Relaxed structures from a DFT study of an In vacancy near the interface of Al2O3 on In-terminated InP(001)

They can include metastable forms and reference structures, such as a clean host or a free molecule. Learned potentials proposed many of the starting structures, and made any amorphous part.

A periodic cell (Al58H2In55O98P48, net moment 1 μB), relaxed in r2SCAN:
261
Lattice="11.8136 0 0 0 11.8136 0 0.3338 0.4991 31.6408" pbc="T T T"
In 6.439 5.744 0.016
In 0.469 0.16 0.094
O 7.839 10.853 0.129
In 8.951 3.072 0.178
In 11.453 6.312 0.196
In 2.686 3.304 0.301
In 6.019 0.07 0.437
In 8.886 9.251 0.945
In 2.905 9.115 1.021
P 4.459 4.799 1.538
P 7.37 1.8 1.725
P 10.223 4.682 1.75
P 7.266 7.52 1.81
P 1.406 1.746 1.907
P 1.298 7.455 1.865
P 10.598 10.819 1.898
P 4.487 10.696 2.073
In 5.83 3.32 3.135
In 2.998 6.097 3.22
In 8.92 0.341 3.259
In 11.661 3.207 3.318
In 8.796 6.139 3.32
In 2.881 0.36 3.445
In 5.934 9.061 3.402
In 11.81 9.148 3.357
P 4.493 1.816 4.737
P 1.473 4.651 4.701
P 7.308 4.664 4.75
P 4.344 7.647 4.768
P 10.315 7.652 4.799
P 7.453 10.638 4.751
P 1.432 10.615 4.893
P 10.124 1.841 4.951
In 2.973 3.234 6.199
In 11.83 6.128 6.205
In 5.868 6.181 6.185
In 11.712 0.336 6.289
In 6.066 0.428 6.278
In 2.966 9.147 6.299
In 8.86 9.168 6.281
In 8.459 3.165 6.53
P 1.549 1.699 7.688
P 10.334 4.617 7.658
P 4.481 4.657 7.673
P 1.497 7.607 7.708
P 7.439 7.589 7.684
P 4.558 10.616 7.655
P 10.287 10.662 7.942
In 6.315 3.111 8.682
In 3.092 0.249 9.144
In 11.811 3.125 9.103
In 3.024 6.123 9.149
In 6.037 9.143 9.111
P 8.96 0.175 9.204
In 8.972 6.138 9.163
In 11.899 9.086 9.229
P 4.723 1.777 10.399
P 10.335 1.424 10.534
P 7.476 4.594 10.528
P 7.725 10.63 10.533
P 1.527 4.599 10.594
P 4.583 7.594 10.598
P 1.617 10.563 10.625
P 10.47 7.556 10.67
In 3.148 3.156 11.94
In 6.107 0.306 11.96
In 8.941 3.123 11.991
In 3.06 9.023 12.048
In 6.057 6.079 12.065
In 11.94 6.066 12.149
In 9.024 9.041 12.12
In 11.928 11.951 12.144
P 4.606 10.546 13.363
P 1.604 1.756 13.476
P 4.54 4.616 13.525
P 7.519 1.73 13.551
P 10.439 4.543 13.558
P 7.548 7.545 13.583
P 1.584 7.604 13.601
P 10.422 10.511 13.641
In 3.124 12.028 14.819
In 6.058 9.146 14.918
In 5.987 3.15 15.043
In 3.067 6.075 15.012
In 8.967 0.262 15.06
In 11.923 3.135 15.112
In 9.008 6.017 15.111
In 11.844 8.982 15.131
P 1.503 10.725 16.323
P 4.672 1.444 16.421
P 4.661 7.565 16.401
P 7.325 10.732 16.448
P 10.471 1.613 16.629
P 7.476 4.545 16.609
P 1.61 4.665 16.552
P 10.531 7.395 16.712
In 3.021 9.088 17.443
In 8.857 9.079 17.53
In 3.064 2.891 17.635
In 6.359 6.401 17.942
In 8.882 2.944 18.143
In 0.38 0.381 18.168
O 1.505 7.939 18.331
In 6.053 0.322 18.447
In 0.526 6.128 18.439
O 7.321 8.082 18.585
O 1.516 2.006 18.772
O 7.781 1.382 19.129
O 4.429 3.297 19.141
H 9.634 4.021 19.267
O 2.668 10.132 19.29
O 8.616 10.223 19.335
O 4.307 0.661 19.743
O 3.327 5.966 19.656
Al 1.299 8.978 19.725
O 5.621 10.225 19.781
O 0.675 4.571 19.896
O 6.034 5.813 19.945
Al 7.134 9.275 19.898
Al 4.56 4.806 19.983
O 11.403 9.325 19.965
O 11.527 11.773 20.088
Al 1.097 2.892 20.229
Al 10.082 10.645 20.311
Al 3.96 10.826 20.312
O 11.712 6.93 20.612
Al 4.354 2.212 20.735
Al 7.933 1.405 20.945
O 11.382 2.451 21
O 6.221 2.162 21.107
Al 3.041 6.783 21.137
O 2.236 8.311 21.085
O 2.567 2.909 21.221
O 9.498 0.434 21.321
Al 0.401 5.474 21.384
O 7.125 8.218 21.367
Al 6.159 6.701 21.523
Al 10.935 8.319 21.483
O 4.716 4 21.574
O 9.539 9.527 21.588
O 8.499 3.045 21.685
Al 11.344 0.782 21.792
O 3.152 10.629 21.976
Al 10.224 3.239 22.129
Al 6.654 3.659 22.112
O 2.066 5.624 22.125
O 4.497 6.89 22.125
O 7.267 11.94 22.127
O 4.239 1.151 22.335
O 10.879 4.873 22.39
O 1.206 0.887 22.547
O 6.875 5.426 22.539
Al 3.022 4.052 22.589
O 9.825 7.369 22.622
Al 2.123 9.239 22.614
Al 8.434 8.555 22.669
O 0.303 9.044 22.665
Al 5.914 1.049 22.808
Al 8.911 11.51 23.006
Al 2.818 12.113 22.998
O 10.805 11.451 23.201
O 10.928 2.286 23.449
O 6.451 2.659 23.56
Al 10.193 6.003 23.642
O 1.562 3.705 23.765
O 2.838 8.085 23.781
O 8.499 9.97 23.847
O 4.101 4.729 23.869
Al 0.985 2.018 23.961
Al 3.765 6.544 23.971
O 7.558 7.696 24.01
Al 11.727 10.207 23.973
O 8.766 1.104 24.153
Al 7.167 6.006 24.239
O 1.746 10.321 24.226
O 8.87 5.182 24.44
O 2.741 1.216 24.544
O 6.092 0.42 24.581
O 11.66 6.341 24.6
Al 7.262 1.731 24.8
Al 1.125 5.083 24.875
O 5.259 6.834 24.86
Al 10.225 1.637 25.108
Al 2.353 8.959 25.249
Al 8.12 8.953 25.284
O 12.01 1.412 25.42
Al 4.973 4.553 25.399
O 6.716 4.757 25.417
O 2.56 5.938 25.387
O 10.946 9.561 25.411
O 6.307 9.565 25.577
O 9.389 7.587 25.757
Al 8.447 4.131 25.904
Al 11.31 7.757 25.876
O 10.147 3.321 25.983
Al 5.358 8.161 26.049
Al 3.632 1.394 26.071
O 4.551 2.963 26.142
Al 6.025 11.241 26.06
O 7.757 2.497 26.247
O 1.193 8.31 26.381
O 3.681 8.741 26.368
O 9.673 0.468 26.499
O 0.989 4.271 26.462
O 4.51 11.811 26.745
O 8.534 9.727 26.892
Al 10.215 10.519 26.889
Al 0.7 0.973 27.012
O 4.448 5.325 27.023
Al 2.567 5.085 27.16
O 11.045 6.541 27.211
Al 9.279 6.652 27.247
O 2.338 1.447 27.32
Al 11.356 3.593 27.255
O 6.509 7.46 27.252
O 12.015 11.17 27.252
O 8.598 5.054 27.443
O 6.879 12.088 27.412
Al 8.367 1.291 27.6
Al 2.547 8.087 27.76
Al 4.768 3.643 27.909
O 11.486 1.996 28.058
O 1.873 6.426 28.119
Al 5.506 6.334 28.28
Al 7.604 8.871 28.255
O 3.028 3.798 28.395
O 10.758 9.433 28.433
Al 5.333 12.158 28.54
O 4.84 2.071 28.639
Al 12.034 6.144 28.58
O 4.103 7.548 28.56
O 6.028 9.699 28.619
O 6.115 4.632 28.656
O 8.792 7.486 28.666
O 8.523 2.687 28.761
O 11.626 4.437 28.832
Al 0.358 10.371 28.792
Al 7.846 4.267 28.919
O 1.95 9.524 28.87
Al 3.018 1.925 28.959
O 9.162 12.135 29.054
O 3.632 11.947 29.342
Al 10.61 1.235 29.435
Al 5.123 8.569 29.581
Al 9.954 8.415 29.694
O 11.415 7.117 29.832
O 8.417 9.555 29.767
O 6.085 7.113 29.936
O 11.746 11.721 29.916
Al 2.971 10.51 29.988
Al 7.995 11.221 30.014
O 6.393 12.033 30.029
O 1.693 2.165 30.169
Al 0.52 3.507 30.196
O 8.095 4.853 30.623
O 10.863 2.499 30.744
O 4.127 9.386 30.733
H 4.207 2.898 31.011
O 1.224 4.754 31.223
O 10.318 8.466 31.45
O 2.07 10.86 31.449

A periodic cell (Al58H2In55O98P48, charge -3), relaxed in r2SCAN:
261
Lattice="11.8136 0 0 0 11.8136 0 0.3338 0.4991 31.6408" pbc="T T T"
In 6.455 5.744 0.03
In 0.49 0.121 0.128
O 7.911 10.85 0.114
In 8.981 3.081 0.194
In 11.479 6.336 0.194
In 2.76 3.336 0.272
In 6.087 0.048 0.456
In 2.946 9.104 1.033
In 8.938 9.248 0.979
P 4.519 4.781 1.554
P 7.411 1.797 1.725
P 10.288 4.671 1.714
P 1.533 1.732 1.836
P 1.355 7.427 1.849
P 7.309 7.509 1.788
P 10.65 10.8 1.91
P 4.556 10.662 2.053
In 11.801 3.196 3.249
In 5.885 3.301 3.191
In 8.966 0.334 3.285
In 3.056 6.089 3.256
In 8.841 6.11 3.304
In 2.971 0.352 3.432
In 5.994 9.036 3.432
In 0.06 9.118 3.377
P 1.539 4.633 4.704
P 10.354 7.599 4.741
P 7.513 10.598 4.738
P 4.543 1.794 4.768
P 10.363 1.795 4.81
P 7.382 4.651 4.763
P 4.423 7.604 4.792
P 1.555 10.583 4.822
In 11.869 6.127 6.212
In 11.764 0.174 6.311
In 6.079 0.335 6.292
In 8.791 3.144 6.341
In 2.991 3.191 6.259
In 5.954 6.153 6.269
In 3.017 9.125 6.315
In 9.017 9.177 6.308
P 1.499 1.712 7.694
P 4.468 4.672 7.715
P 10.385 4.659 7.687
P 1.506 7.621 7.705
P 7.437 7.667 7.684
P 4.541 10.607 7.699
P 7.592 1.567 7.883
P 10.225 10.734 7.857
In 6.021 3.128 9.079
In 8.921 6.171 9.146
In 11.773 9.175 9.075
In 3.007 0.245 9.157
In 11.762 3.1 9.236
In 2.993 6.15 9.173
In 6.06 9.201 9.25
P 10.205 1.524 10.462
P 7.639 10.754 10.463
P 4.496 1.727 10.626
P 1.486 4.675 10.615
P 7.444 4.668 10.608
P 4.509 7.622 10.616
P 10.391 7.644 10.64
P 1.485 10.586 10.613
In 6.068 0.195 11.974
In 11.766 0.305 12.023
In 9.003 3.137 11.968
In 2.985 3.201 12.045
In 2.961 9.077 12.016
In 8.825 9.162 12.002
In 5.998 6.147 12.092
In 11.841 6.148 12.108
P 4.474 10.558 13.428
P 1.484 1.768 13.547
P 7.461 1.771 13.513
P 10.377 4.636 13.594
P 4.479 4.656 13.553
P 1.512 7.644 13.601
P 7.503 7.6 13.609
P 10.338 10.553 13.569
In 3.021 0.241 14.838
In 5.974 9.165 14.905
In 8.905 0.295 14.989
In 5.949 3.161 15.001
In 2.998 6.119 14.999
In 11.834 3.19 15.105
In 8.937 6.072 15.111
In 11.745 9.045 15.054
P 1.402 10.74 16.345
P 4.62 1.472 16.413
P 4.6 7.586 16.42
P 7.271 10.763 16.437
P 10.388 1.649 16.623
P 7.412 4.566 16.613
P 1.555 4.693 16.56
P 10.478 7.447 16.711
In 2.946 9.112 17.408
In 8.797 9.114 17.5
In 3.028 2.928 17.612
In 6.31 6.425 17.924
In 0.301 0.437 18.129
In 8.824 2.984 18.119
In 6.025 0.351 18.385
In 0.431 6.154 18.391
O 1.49 7.925 18.363
O 7.295 8.086 18.595
O 1.497 2.014 18.773
O 7.748 1.396 19.131
O 4.404 3.291 19.148
H 9.572 4.017 19.297
O 2.653 10.131 19.3
O 8.598 10.22 19.353
O 3.349 5.967 19.665
Al 1.295 8.984 19.73
O 4.307 0.652 19.756
O 5.595 10.196 19.821
O 0.661 4.59 19.89
Al 7.111 9.275 19.898
Al 4.57 4.801 19.975
O 6.045 5.804 19.956
O 11.404 9.335 19.999
O 11.506 11.78 20.078
Al 1.085 2.913 20.213
Al 10.073 10.641 20.302
Al 3.956 10.814 20.303
O 11.682 6.94 20.635
Al 4.338 2.21 20.719
Al 7.92 1.406 20.931
O 11.381 2.457 21.008
O 6.21 2.166 21.12
Al 3.041 6.786 21.13
O 2.227 8.309 21.098
O 2.551 2.913 21.22
O 9.489 0.445 21.324
Al 0.394 5.484 21.373
O 7.126 8.215 21.378
Al 6.156 6.699 21.517
Al 10.931 8.331 21.497
O 4.709 4.004 21.577
O 9.536 9.546 21.61
O 8.488 3.047 21.698
Al 11.341 0.774 21.762
O 3.146 10.631 21.986
Al 10.217 3.241 22.127
Al 6.649 3.664 22.112
O 2.061 5.629 22.126
O 4.494 6.894 22.133
O 7.26 11.943 22.127
O 4.228 1.167 22.339
O 10.874 4.875 22.391
O 1.197 0.886 22.544
O 6.869 5.429 22.549
Al 3.021 4.055 22.575
O 9.819 7.381 22.638
Al 2.121 9.24 22.618
Al 8.427 8.561 22.671
O 0.302 9.044 22.685
Al 5.907 1.061 22.791
Al 8.91 11.508 22.991
Al 2.814 12.12 22.988
O 10.806 11.459 23.2
O 10.924 2.308 23.462
O 6.442 2.667 23.565
Al 10.191 6.005 23.64
O 1.565 3.704 23.761
O 2.841 8.09 23.787
Al 0.974 2.021 23.949
O 4.098 4.728 23.868
O 8.493 9.977 23.854
Al 3.77 6.545 23.963
O 7.563 7.698 24.021
Al 11.727 10.216 23.977
O 8.766 1.102 24.145
Al 7.162 6.011 24.244
O 1.742 10.321 24.24
O 8.871 5.185 24.445
O 2.739 1.208 24.541
O 6.09 0.419 24.57
O 11.661 6.339 24.597
Al 7.263 1.726 24.787
Al 1.127 5.081 24.865
O 5.264 6.84 24.851
Al 10.226 1.634 25.101
Al 2.352 8.96 25.252
Al 8.126 8.951 25.284
O 12.013 1.402 25.411
Al 4.979 4.53 25.386
O 6.717 4.755 25.417
O 2.558 5.939 25.38
O 10.946 9.557 25.41
O 6.31 9.56 25.572
O 9.399 7.583 25.762
Al 8.45 4.126 25.905
Al 11.313 7.751 25.878
O 10.15 3.316 25.986
Al 6.033 11.237 26.048
Al 3.642 1.375 26.062
O 4.565 2.942 26.124
Al 5.362 8.158 26.051
O 7.764 2.49 26.231
O 0.993 4.261 26.448
O 1.195 8.303 26.382
O 3.682 8.735 26.367
O 9.678 0.458 26.484
O 4.517 11.79 26.73
O 8.539 9.724 26.885
Al 10.223 10.515 26.887
Al 0.711 0.961 27.001
O 4.456 5.31 27.001
Al 2.574 5.073 27.145
O 11.056 6.522 27.208
Al 9.29 6.641 27.249
O 6.521 7.445 27.236
O 12.029 11.158 27.242
O 2.35 1.426 27.309
Al 11.367 3.579 27.253
O 8.599 5.048 27.442
O 6.892 12.078 27.396
Al 8.378 1.284 27.594
Al 2.555 8.073 27.758
Al 4.776 3.625 27.893
O 11.49 1.977 28.039
O 1.881 6.412 28.108
Al 7.611 8.867 28.248
Al 5.52 6.319 28.27
O 3.038 3.778 28.36
O 10.77 9.424 28.413
O 4.114 7.526 28.543
Al 5.357 12.134 28.544
O 4.853 2.047 28.61
O 6.117 4.618 28.64
Al 12.044 6.124 28.584
O 6.023 9.68 28.589
O 8.496 2.677 28.741
O 8.801 7.483 28.658
O 11.643 4.416 28.826
Al 0.374 10.356 28.784
Al 7.847 4.259 28.926
O 1.965 9.509 28.859
Al 3.033 1.906 28.953
O 9.198 12.135 29.035
O 3.657 11.924 29.332
Al 10.655 1.214 29.441
Al 5.137 8.549 29.569
Al 9.965 8.415 29.685
O 8.426 9.557 29.736
O 11.423 7.112 29.818
O 6.102 7.096 29.918
O 11.775 11.695 29.911
Al 2.99 10.49 29.988
Al 8.039 11.224 30.014
O 6.431 12.016 30.022
O 1.693 2.132 30.125
Al 0.55 3.489 30.2
O 8.108 4.849 30.613
O 10.881 2.491 30.726
O 4.144 9.362 30.716
H 4.215 3.01 30.844
O 1.278 4.75 31.18
O 10.356 8.499 31.422
O 2.093 10.831 31.443

A periodic cell (Al58H2In55O98P48, charge -2, net moment 1 μB), relaxed in r2SCAN:
261
Lattice="11.8136 0 0 0 11.8136 0 0.3338 0.4991 31.6408" pbc="T T T"
In 6.456 5.733 0.022
In 0.503 0.131 0.106
O 7.907 10.85 0.115
In 8.987 3.071 0.176
In 11.489 6.328 0.185
In 2.765 3.331 0.255
In 6.081 0.044 0.448
In 2.943 9.098 1.024
In 8.938 9.244 0.959
P 4.523 4.774 1.56
P 7.414 1.792 1.717
P 10.292 4.666 1.708
P 1.547 1.728 1.833
P 7.315 7.501 1.781
P 1.356 7.422 1.854
P 10.654 10.796 1.894
P 4.554 10.654 2.052
In 11.824 3.209 3.222
In 5.895 3.294 3.181
In 3.062 6.085 3.25
In 8.97 0.328 3.253
In 8.848 6.106 3.29
In 2.977 0.347 3.424
In 5.982 9.011 3.407
In 0.058 9.121 3.362
P 1.548 4.636 4.71
P 10.361 7.596 4.739
P 7.506 10.584 4.704
P 4.547 1.793 4.77
P 10.374 1.801 4.773
P 7.384 4.652 4.763
P 4.421 7.596 4.803
P 1.556 10.578 4.824
In 6.051 0.274 6.248
In 11.876 6.13 6.213
In 11.8 0.237 6.268
In 3.001 3.192 6.262
In 8.852 3.177 6.3
In 5.956 6.146 6.273
In 3.015 9.121 6.32
In 8.961 9.142 6.268
P 1.508 1.725 7.706
P 4.49 4.653 7.73
P 10.403 4.663 7.698
P 1.494 7.634 7.72
P 7.428 7.66 7.697
P 4.54 10.594 7.709
P 7.554 1.605 7.785
P 10.282 10.684 7.76
In 8.926 6.169 9.147
In 3.012 0.245 9.157
In 6.031 3.124 9.161
In 2.999 6.147 9.189
In 11.78 9.172 9.162
In 11.771 3.105 9.259
In 6.06 9.196 9.272
P 10.207 1.521 10.459
P 7.651 10.753 10.458
P 4.498 1.709 10.646
P 1.494 4.677 10.627
P 7.467 4.671 10.629
P 4.511 7.618 10.625
P 1.496 10.603 10.635
P 10.378 7.636 10.662
In 9.019 3.129 11.995
In 2.967 9.073 12.038
In 8.821 9.169 12.031
In 6.085 11.998 11.999
In 11.764 0.316 12.051
In 2.991 3.204 12.068
In 5.999 6.147 12.115
In 11.851 6.146 12.133
P 4.483 10.555 13.437
P 7.469 1.768 13.524
P 1.489 1.771 13.558
P 10.386 4.634 13.608
P 4.487 4.655 13.566
P 1.517 7.645 13.613
P 7.505 7.599 13.62
P 10.344 10.556 13.579
In 3.031 0.242 14.853
In 5.98 9.164 14.927
In 8.912 0.296 15.013
In 5.957 3.159 15.022
In 3.003 6.117 15.017
In 11.842 3.192 15.13
In 8.945 6.071 15.129
In 11.751 9.047 15.073
P 4.628 1.469 16.424
P 4.606 7.584 16.429
P 1.412 10.74 16.35
P 7.276 10.763 16.446
P 10.396 1.648 16.636
P 7.421 4.566 16.621
P 1.562 4.695 16.573
P 10.485 7.448 16.718
In 2.955 9.112 17.422
In 8.804 9.114 17.514
In 3.035 2.927 17.625
In 6.316 6.423 17.938
In 0.312 0.431 18.144
In 8.829 2.982 18.137
In 6.03 0.344 18.408
In 0.442 6.155 18.413
O 1.491 7.931 18.363
O 7.296 8.09 18.599
O 1.5 2.016 18.776
O 7.754 1.394 19.137
O 4.413 3.294 19.151
H 9.576 4.027 19.303
O 2.655 10.134 19.304
O 8.6 10.225 19.356
O 3.347 5.968 19.667
Al 1.295 8.986 19.735
O 4.304 0.657 19.758
O 5.601 10.21 19.816
O 0.663 4.588 19.896
Al 7.114 9.279 19.906
Al 4.57 4.803 19.983
O 6.045 5.806 19.961
O 11.401 9.334 19.996
O 11.511 11.778 20.086
Al 1.088 2.91 20.221
Al 10.074 10.643 20.309
Al 3.956 10.82 20.31
O 11.687 6.938 20.633
Al 4.342 2.212 20.727
Al 7.923 1.406 20.94
O 11.382 2.455 21.01
O 6.212 2.165 21.125
Al 3.042 6.786 21.135
O 2.229 8.31 21.099
O 2.555 2.914 21.223
O 9.492 0.444 21.329
Al 0.396 5.483 21.381
O 7.125 8.219 21.382
Al 6.158 6.701 21.525
Al 10.932 8.329 21.497
O 4.712 4.004 21.581
O 9.537 9.544 21.611
O 8.491 3.047 21.701
Al 11.343 0.775 21.771
O 3.149 10.631 21.988
Al 10.219 3.241 22.131
Al 6.652 3.664 22.117
O 2.063 5.629 22.13
O 4.495 6.892 22.137
O 7.263 11.943 22.133
O 4.231 1.165 22.342
O 10.876 4.875 22.395
O 1.2 0.886 22.547
Al 3.023 4.055 22.581
O 6.871 5.43 22.552
O 9.821 7.379 22.637
Al 2.123 9.239 22.621
Al 8.429 8.562 22.675
O 0.303 9.044 22.684
Al 5.909 1.06 22.798
Al 8.911 11.509 22.999
Al 2.816 12.118 22.992
O 10.807 11.46 23.207
O 10.927 2.306 23.464
O 6.444 2.668 23.57
Al 10.193 6.005 23.643
O 1.567 3.704 23.764
O 2.843 8.088 23.789
O 4.101 4.727 23.872
O 8.497 9.977 23.858
Al 0.977 2.021 23.953
Al 3.773 6.544 23.969
O 7.566 7.698 24.024
Al 11.729 10.215 23.979
O 8.767 1.103 24.151
Al 7.162 6.012 24.249
O 1.745 10.32 24.241
O 8.873 5.185 24.449
O 2.741 1.207 24.544
O 6.091 0.421 24.577
O 11.663 6.341 24.598
Al 7.264 1.728 24.794
Al 1.129 5.082 24.867
O 5.27 6.839 24.854
Al 10.229 1.633 25.102
Al 2.356 8.959 25.254
Al 8.129 8.95 25.288
O 12.016 1.405 25.415
Al 4.983 4.524 25.387
O 6.72 4.753 25.421
O 2.561 5.939 25.384
O 10.95 9.556 25.413
O 6.316 9.56 25.578
O 9.401 7.584 25.765
Al 8.453 4.125 25.905
Al 11.316 7.751 25.877
O 10.151 3.314 25.989
Al 3.646 1.371 26.063
O 4.568 2.938 26.13
Al 5.367 8.158 26.051
Al 6.038 11.236 26.052
O 7.764 2.49 26.241
O 1.198 8.302 26.385
O 3.687 8.734 26.368
O 9.683 0.459 26.489
O 0.996 4.261 26.451
O 4.522 11.79 26.739
O 8.544 9.723 26.892
Al 10.226 10.514 26.887
Al 0.715 0.96 27.001
O 4.46 5.306 27.004
Al 2.579 5.071 27.145
O 11.058 6.522 27.207
Al 9.292 6.639 27.248
O 6.524 7.446 27.242
O 12.031 11.158 27.243
O 2.355 1.423 27.312
Al 11.37 3.578 27.252
O 8.603 5.046 27.445
O 6.897 12.076 27.403
Al 8.382 1.284 27.596
Al 2.559 8.07 27.756
Al 4.78 3.623 27.896
O 11.501 1.978 28.045
O 1.887 6.409 28.111
Al 5.522 6.315 28.268
Al 7.617 8.863 28.252
O 3.04 3.776 28.365
O 10.775 9.422 28.418
O 4.118 7.524 28.546
Al 5.359 12.135 28.542
O 4.858 2.048 28.619
O 6.122 4.615 28.644
Al 12.049 6.123 28.576
O 6.034 9.68 28.604
O 8.806 7.478 28.662
O 8.513 2.675 28.753
O 11.646 4.417 28.828
Al 0.379 10.355 28.782
Al 3.038 1.904 28.95
Al 7.852 4.255 28.922
O 1.97 9.507 28.861
O 9.198 12.129 29.039
O 3.66 11.924 29.338
Al 10.653 1.214 29.436
Al 5.141 8.545 29.571
Al 9.973 8.409 29.684
O 8.433 9.55 29.749
O 11.432 7.108 29.816
O 6.102 7.09 29.923
O 11.779 11.697 29.909
Al 2.994 10.487 29.984
Al 8.037 11.218 30.011
O 6.431 12.015 30.024
O 1.709 2.136 30.139
Al 0.556 3.489 30.194
O 8.111 4.844 30.616
O 10.892 2.485 30.73
O 4.146 9.358 30.719
H 4.246 3.021 30.85
O 1.279 4.745 31.189
O 10.362 8.484 31.426
O 2.096 10.829 31.442
